Crystal; Space group; System; Method; (301) surface energy γ for the lowest-energy termination at the phosphorus-rich limit [J m-2]
Nb5Ni4P4; I4/m, No. 87; face: (3 0 1), rich: P; DFT (r2SCAN); 1.86